1. rhombohedral Pt2NiAl3 (R3m), In substitutional on Al (site 1 of 3), 1 in 12: HLE17 density of states within about 0.4 eV of the Fermi energy 0.462 states/eV per atom
2. hexagonal CaPt3Cu2 (P6/mmm), neutral Ca interstitial, 36-atom cell, from the pure elements: WC (remark: doubtful: it includes the strain energy of another functional's geometry) formation enthalpy -0.6 eV
3. orthorhombic SrAuP (Immm), (100) surface, 6.4 Å film: SOGGA WF 3.5 eV
4. monoclinic Cu2CdSiS2Se2 (C2), As substitutional on S, 1 in 8: HSE06 calculated largest eigenvalue gap in the neighborhood of the Fermi level 1.324 eV, calculated gap between the highest occupied and lowest unoccupied levels 0.000 eV